| Compound | Space group | System | Method | Remark | Effective mass of electrons [m0] |
|---|---|---|---|---|---|
| trigonal ScInCu<sub>2</sub>O<sub>4</sub> | No. 164 | - | rev-vdW-DF2+U | - | 0.45 |
| orthorhombic Sn<sub>2</sub>HfSiO<sub>8</sub> | No. 35 | - | r2SCAN+rVV10 | - | 0.34 |
| orthorhombic Zr<sub>2</sub>SrBaO<sub>6</sub> | No. 63 | +1.6% biaxial strain in the (001) plane | r²SCAN | - | 0.62 |
| tetragonal HgCdS<sub>2</sub> | No. 115 | - | PBEsol | doubtful: the gap is so narrow that the bands may be inverted | 0.03 |
| monoclinic In<sub>3</sub>GaSc<sub>2</sub>N<sub>6</sub> | No. 8 | -1% biaxial strain in the (100) plane | PBE | - | 0.19 |
| orthorhombic GaIn<sub>2</sub>ScN<sub>4</sub> | No. 65 | - | PBE | - | 0.11 |
| NaCO2 | P21/c | -1% uniaxial strain along [010] | GLLB-SC | doubtful: the differences between the cells may be largely numerical noise or rounding | 4.28 |
| rhombohedral Ga<sub>3</sub>ScO<sub>6</sub> | No. 148 | on the lattice of ScIn3O6 | PBE | - | 0.28 |